Crystal & Symmetry & Case & Method & Nearest-neighbor distance averaged over all atoms [Å] & Vertical distance between the film's topmost and bottommost nuclei [Å] & Shortest nearest-neighbor distance [Å] \\
\hline
GaPt8 & I4/mmm, tetragonal & (100) facet, 8.3 Å thick & r²SCAN & 2.655 & 6.769 & 2.593 \\